Simulation summary

1. Ge (space group Fd-3m), Ti on Ge's site at the extrinsic stacking fault on (111), charge 0: HSE06 on r²SCAN geometries (VASP) (remark: not checked against measurements) segregation energy (on the site nearest the fault plane, negative if bound) -0.062 eV, segregation energy (on the lowest site near the fault, negative if bound) -0.100 eV
2. CuAl2 (space group I4/mcm, No. 140), freestanding nanowire (growth direction [100], diameter 1 nm), 33 atoms per repeat, as Al22Cu11: PBEsol on rescaled r²SCAN geometries (remark: this method missed its lab check on elements' work functions; partly reconstructed from the ideal cut) work function 4.46 eV
3. InGaZnO4 in the amorphous state, O atom (neighbours Ga at 1.84 Å (which has 4 O), Zn at 1.93 Å (4 O), Zn at 2.05 Å (4 O); 2.95 Å from the defect) at an O vacancy (charge 0; the missing O was bonded to 1 Ga and 3 Zn; nearest metals Zn at 1.7 Å, Zn at 1.8 Å, Ga at 1.8 Å, Zn at 2.6 Å and In at 3.4 Å): r2SCAN (remark: not checked against measurements; a learned potential made the glass; with the core hole its sign may differ) initial-state O 1s binding-energy shift (relative to its element's mean in the defect-free film) -0.17 eV, initial-state O 1s binding-energy shift (relative to the same atom without the defect) -0.34 eV
4. Ge(100)-(2×1), with one H on each dimer atom versus amorphous SiO2 with 4.1 OH per nm², initial uptake of BCl3 with no inhibitor, precursor at 10 Pa: transition-state theory on r²SCAN+rVV10 (no better than guessing on published processes) (remark: this method missed its lab check on sticking probabilities; first steps on ideal surfaces, not a film's selectivity; one patch of a glass that a learned potential made; the limits are for a further step that takes 1 s or no time; the slab has a lower form; this approach missed its lab check on selectivity) lower limit of log10 of the uptake rate on H-terminated Ge over that on SiO2 (400 °C) -11.6, lower limit of log10 of the uptake rate on H-terminated Ge over that on SiO2 (500 °C) -10.1, lower limit of log10 of the uptake rate on H-terminated Ge over that on SiO2 (600 °C) -8.9, upper limit of log10 of the uptake rate on H-terminated Ge over that on SiO2 (400 °C) -5.4, upper limit of log10 of the uptake rate on H-terminated Ge over that on SiO2 (500 °C) -4.7, upper limit of log10 of the uptake rate on H-terminated Ge over that on SiO2 (600 °C) -4.1
5. amorphous In-Ga-Zn oxide (In:Ga:Zn = 2:2:1), O atom (bonded to 2 In, 1 Ga and 1 Zn at 1.84 to 2.60 Å), defect-free, quenched sample 7: HSE06 on r²SCAN geometries (remark: such values missed their lab check; a learned potential made the glass; the sign means little, as η is near 1) quadrupole coupling C_Q of ¹⁷O -4.39 MHz
6. (2×1)-reconstructed Si(100) surface with each dimer atom capped by one Cl, surface Si atom (bonded to 3 Si, and to C of the adsorbate; 1.9 Å below the adsorbate-free surface's top heavy atom) beside reacted AlMe2(OiPr) (split into C4H10AlClO (with Cl from the slab, with no bond to the surface) and CH3 (on Si)), coverage 0.85 per nm²: r²SCAN on r²SCAN+rVV10 geometries (remark: other products may be lower) Bader charge of Si (ground state) 0.92 e, Bader charge of Si (with the core hole, counting its charge) -0.65 e
7. reaction MoO2(NH2)2(g) + e⁻ → MoO2(NH2)⁺(g) + NH2⁻(g) + e⁻: B2GP-PLYP-D3(BJ)//ωB97X-D3(BJ) (remark: not checked against measurements) thermochemical threshold energy at 0 K 11.47 eV
8. TiI4 on an a-SiO2 surface with an OH density of 4.1 nm⁻², coverage 0.69 per nm², intact: r²SCAN+rVV10 (remark: one small patch, and a learned potential made the glass; the surface is metastable, as it has a lower form) deformation energy of the surface 0.61 eV, deformation energy of the adsorbate 1.19 eV, interaction energy of the deformed adsorbate and surface -2.61 eV, nonlocal dispersion term of the adsorption energy -0.53 eV, zero-point energy change on adsorption 0.01 eV, highest harmonic wavenumber of the adsorbate 313 cm-1
9. GaAs, W interstitial, charge 0, atom: Ga with 4 As at 2.41 to 2.50 Å and 1 W at 2.56 Å, 2.6 Å from the defect: PBEsol ΔSCF on r²SCAN geometries (remark: such values missed their lab check, which had only other elements; one k-point can split like atoms by about 0.3 eV) core-level Ga 2p binding-energy shift (relative to the perfect crystal) -0.18 eV
10. a 3-atom Pd cluster on bare β-Mo2N(001), lowest form found, unreacted with the surface: PBEsol (remark: the same calculation in r2SCAN+rVV10 missed its lab check) binding energy per atom against isolated adatoms (positive if bound) -0.19 eV, energy per atom relative to the bulk metal 0.17 eV, binding energy per atom against free atoms (positive if bound) 4.28 eV
11. interstitial O at the Σ17 (1 -5 5)/(-7 -1 1) asymmetric grain boundary (61.9°) in fluorite CoSi2, site ranked 70 of 77 from the most stable by a learned potential, 0.99 solute atoms per nm²: LAK + Landauer transport (remark: the same calculation in r2SCAN missed its lab check on pure metals' clean boundaries; may depend on the cell's size; may not be converged) specific resistance added to the clean boundary's 0.25 fΩ m², specific resistance 3.34 fΩ m², mean electron reflection probability (incident from the (1 -5 5) grain) 72.7 %, mean electron reflection probability (incident from the (-7 -1 1) grain) 72.3 %, Landauer conductance per area 0.2172 ×10¹⁵ S/m²
12. aqueous [In(C3H4N2)2(H2O)4]³⁺, octahedral, singlet, ligand bound by 2 ring N, protonated at ring N ×2; ligand, in any protonation state: pyrazole: ωB97M-V/SMD//B3LYP-D4 with no outer waters intrinsic atomic orbital charge on In 1.63 e, mean intrinsic atomic orbital charge per pyrazole ligand 0.30 e, mean intrinsic atomic orbital charge per water ligand 0.19 e, intrinsic atomic orbital charge on the most positive H 0.447 e
13. Mn segregated to the Σ7 (21-30)[0001] symmetric tilt GB in hexagonal close-packed Ru, substituting for Ru, 1.64 solute atoms per nm²: r²SCAN + Landauer transport (remark: this method missed its lab check on pure metals' clean boundaries; what a magnetic solute adds depends strongly on the functional; may not be converged) specific resistance of one spin channel alone (spin up) 1.41 fΩ m², specific resistance of one spin channel alone (spin down) 1.38 fΩ m²
14. Au (space group Fm-3m), intrinsic stacking fault on (111), under 2% compressive biaxial strain in the plane: r2SCAN (remark: rough) expansion normal to the fault 0.02 Å
15. gas-phase protolysis MnCp2 + N2H4 → Mn(NH2NH)Cp + CpH: ωB97X-D3(BJ) (remark: a ground state's spin is unsure) reaction entropy at 298 K and 1 bar 39.3 J/(mol K), zero-point contribution to the reaction enthalpy -5.1 kJ/mol
16. antipolar orthorhombic (Pbca) HfO2 doped with 50 cat.% Zr, stress-free, one quasi-random Hf16Zr16O64 cell: r²SCAN+rVV10 shortest edge of the pseudocubic cell 5.012 Å, middle edge of the pseudocubic cell 5.065 Å, longest edge of the pseudocubic cell 5.239 Å
17. the gas-phase dissociation WOBr3 → WOBr2 + Br: PBE0-D3(BJ)//ωB97X-D3(BJ) (remark: not checked against measurements; a ground state's spin is unsure) bond dissociation energy at 0 K 3.21 eV
18. reaction GeH3F(g) → GeH2F(g) + H(g): B2GP-PLYP-D3(BJ)//ωB97X-D3(BJ) (remark: not checked against measurements) bond dissociation energy at 0 K 3.52 eV
19. SiO2 on Si0.75Ge0.25(001) strained to Si, Si atom (bonded to 1 O at 1.66 Å, 1 Ge at 2.32 Å and 2 Si at 2.33 to 2.60 Å; 1.4 Å from the defect's centre; 0.9 Å into the Si0.75Ge0.25 from the interface) at an O vacancy (charge 0; 0.3 Å into the Si0.75Ge0.25 from the interface) in a stack: PBEsol ΔSCF on HSE06 geometries (remark: atoms' shifts narrowly missed their lab check; one small model of the interface; the alloy is an ordered stand-in; the frozen core made Si's shifts 12% too large in test molecules) core-level Si 2p binding-energy shift (relative to the same atom without the defect) -0.53 eV, initial-state part of the Si 2p shift (relative to the same atom without the defect) -0.04 eV, final-state (screening) part of the Si 2p shift (relative to the same atom without the defect) -0.49 eV
20. Si vacancy near the SiO2/Si(110) interface, 6.7 Å into the Si from interface 1, at a site bonded to 4 Si: r2SCAN (remark: one site in one model; the same calculation in HSE06 missed its lab check) transition level above valence band of Si (+1/0) 0.05 eV, transition level above valence band of Si (0/-1) 0.48 eV
21. monoclinic HfO2 (space group P21/c, No. 14), B atom occupying a Hf lattice site, charge +1, spin 1, about C1 symmetry, nucleus: O with 3 Hf at 2.07 to 2.12 Å, 2.85 Å from the atom with the most spin: HSE06 (remark: a lower, rearranged state exists) isotropic ¹⁷O hyperfine coupling a -5.16 MHz, axial ¹⁷O hyperfine coupling b (A∥ = a + 2b) -3.13 MHz, quadrupole coupling eQVzz/h of ¹⁷O 1.39 MHz, field-gradient asymmetry η 0.55, net spin on the atom (in its Voronoi cell) 0.041 electrons, net s spin on the atom (in its PAW sphere) 0.002 electrons
22. amorphous In-Ga-Zn-O (In:Ga:Zn = 4:2:3), O atom (bonded to 1 Ga and 2 Zn at 1.82 to 1.98 Å), defect-free, quenched sample 5: HSE06 on r²SCAN geometries (remark: such values missed their lab check; a learned potential made the glass) quadrupole coupling C_Q of ¹⁷O 6.30 MHz
23. HF-mediated Si–O bond scission in the SiO2 model cluster Si(OH)3-OSi(OH)F2 in water, 3 further explicit waters, etchant at 1 mol/L, associative path: ωB97M-V/C-PCM//B3LYP-D4 (remark: this method missed its lab check; the change with temperature is unreliable) log10 of the Eyring rate per bond in s⁻¹ (80 °C, 1 mol/L of etchant) 4.4
24. C2H5* → CH3* + CH2* on Si-terminated NiSi2(111): optB88-vdW//rev-vdW-DF2 (remark: the same calculation in rev-vdW-DF2 missed its lab check) activation barrier from the adsorbed reactant 2.64 eV
25. EtSH adsorbed on TiN(111), with a full layer of O in the places of the next N, and H on one O in three, coverage 1.08 per nm², intact: vdW-DF2 (remark: not checked against measurements; an idealized termination) adsorption energy (negative if bound) -0.59 eV
26. Mo(110), with half a layer of O in threefold hollows (2×1), O atom (bonded to C, and to 2 Mo of the surface) of intact adsorbed CoCp(CO)2, coverage 0.89 per nm²: r²SCAN on r²SCAN+rVV10 geometries Bader charge of O (ground state) -1.15 e, Bader charge of O (with the core hole, counting its charge) -0.76 e, adsorbate's gain of Bader electrons with the core hole (which overstates the charge transfer) 0.81
27. SiHCl adsorbed on Co(0001): r²SCAN+rVV10//rev-vdW-DF2 (remark: the same calculation in rev-vdW-DF2 missed its lab check; some starts fell apart, so it may be short-lived) formation energy (against SiH4(g), HCl(g) and H2(g)) -1.90 eV
28. monoclinic Ga2O3, Tc atom occupying a Ga lattice site, on the Ga site with 6 O neighbours at a mean 2.00 Å, net spin 3 μB at charge +1 and 2 μB at charge 0: r2SCAN (remark: the host also self-traps holes; such barriers missed their lab check, and real ones can be far lower) classical capture barrier from the configuration-coordinate curves (hole capture at charge 0) 1.45 eV
29. monoclinic ZrO2 (space group P21/c), interstitial Ar: HSE06 (remark: the carriers may be the host's own; a lower state may be missing; the host's gap may be too narrow; this method missed its lab check) transition level above valence band (+2/0) 1.75 eV, transition level below conduction band (+2/0) 3.52 eV, transition level above valence band (0/-1) 4.96 eV, transition level below conduction band (0/-1) 0.31 eV
30. GaN, B atom occupying a Ga lattice site complexed with a Mg atom occupying a Ga lattice site, charge -1, C1 symmetry, local vibrational mode: the 2nd highest of 8: r2SCAN (remark: may lie within the host's longitudinal optical band) share of the mode's kinetic energy (on the defect's B) 0.28, share of the mode's kinetic energy (on an N 1.59 Å from the defect's B) 0.19, share of the mode's kinetic energy (on an N 1.67 Å from the defect's B) 0.12, share of the mode's kinetic energy (on a nearby N) 0.07, share of the mode's kinetic energy (on an N 1.71 Å from the defect's B) 0.05, share of the mode's kinetic energy (on an N 1.69 Å from the defect's B) 0.05
31. the gas-phase dissociative electron attachment e⁻ + GeH2Br2 → GeH2Br⁻ + Br: CCSD(T)//ωB97X-D3(BJ) (remark: not checked against measurements) thermochemical threshold energy at 0 K 1.00 eV
32. aqueous conversion of [NbOF3(OH)(H2O)]⁻ (distorted octahedral, singlet) to [NbOF3(OH)]⁻ (square pyramidal, singlet), balanced by liquid water: PBE0-D3(BJ)/SMD//B3LYP-D4 with no outer waters (remark: not checked against measurements) standard Gibbs energy change at 25 °C 1.1 kJ/mol